Calculated properties

amorphous Zr0.8Y0.2O1.9 on Ge
functional: r2SCAN
remark: a learned potential made the glass; this method failed its lab check
gate dielectric density: 5.352 g/cm³
high-frequency dielectric constant of the insulator: 4.465

a-Hf0.8Al0.2O1.9/Si3Ge interface
functional: r2SCAN
remark: a learned potential made the glass; this method failed its lab check
gate dielectric density: 7.823 g/cm³
high-frequency dielectric constant of the insulator: 3.777